{"compound": "KAuHg3 (110)", "space_group": "Cmcm", "method": "r²SCAN", "E_ads(O) from r2SCAN [eV]": 1.925, "OOH adsorption energy (r2SCAN) [eV]": 3.65, "r2SCAN adsorption energy of O relative to that of OOH [eV]": -1.72}
{"compound": "Ta2Ir3B5 (101)", "space_group": "Imm2", "method": "r²SCAN", "E_ads(O) from r2SCAN [eV]": -0.94, "E_ads(C) from r2SCAN [eV]": 1.88, "carbon adsorption energy minus oxygen adsorption energy with the r2SCAN meta-GGA functional [eV]": 2.822}